DFT results

DFT (r2SCAN) run on Zr5CuAl2 (space group Pbam) finished: states at the Fermi level = 0.87 per eV per atom
DFT (r2SCAN) run on Sr2Ir3AuGe4 (space group P-4m2) finished: states at the Fermi level = 0.59 per eV per atom
DFT (r2SCAN) run on MnScSe3 (space group R-3) finished: states at the Fermi level = 0.37 per eV per atom
DFT (r2SCAN) run on Ag5ZnAl6 (space group Cmmm) finished: states at the Fermi level = 0.35 per eV per atom
DFT (r2SCAN) run on Ti3C2 MXene (space group P6_3/mmc) finished: states at the Fermi level = 0.27 per eV per atom
DFT (r2SCAN) run on Ti3CO3 (space group P2_1/m) finished: states at the Fermi level = 0.25 per eV per atom
DFT (r2SCAN) run on Y6GeAs3S2 (space group C2/m) finished: states at the Fermi level = 0.18 per eV per atom
DFT (r2SCAN) run on Zr3Ti2Ni3 (space group P6_3/mcm) finished: states at the Fermi level = 1.02 per eV per atom
DFT (r2SCAN) run on Sc4ZrIn3 (space group I4/mmm) finished: states at the Fermi level = 0.84 per eV per atom
DFT (r2SCAN) run on Sc8Se3S4 (space group C2/m) finished: states at the Fermi level = 0.45 per eV per atom
DFT (r2SCAN) run on SrPd2Sn (space group Pnma) finished: states at the Fermi level = 0.44 per eV per atom
DFT (r2SCAN) run on ErCo3B2 (space group P6/mmm) finished: states at the Fermi level = 0.34 per eV per atom